* ScInO3 [P63/mmc], -1.5% biaxial strain in the (10-10) plane: DFT (PBE) calculated lowest direct band-gap energy E$_{dir}$ 2.443 eV
* trigonal Cd$_{4}$Zn$_{2}$S$_{3}$Se$_{3}$ [P3m1, No. 156], +4.5% shear, axes [11$\bar{2}$0] and [0001]: HSE06@PBE calculated lowest direct band-gap energy E$_{dir}$ 1.598 eV